Calculated properties

A zirconium dopant on a hafnium site adjacent to interstitial hydrogen in m-hafnium oxide (net spin 1 μB at charge 0 and 0 μB at charge -1, in a metastable form at charge 0) was studied in r2SCAN + one-dimensional multiphonon theory with HSE06 coupling (remark: one charge is never the lowest (negative U); the host also self-traps holes; from an extrapolated curve; other routes probably dominate; near or past the s-wave limit, so it only shows fast capture; depends on where the coupling is taken; such values missed their lab check badly, and real capture can be far faster), where its direct multiphonon-emission cross section for valence-band hole capture at room temperature, q = -1 equals 5.7e-14 cm².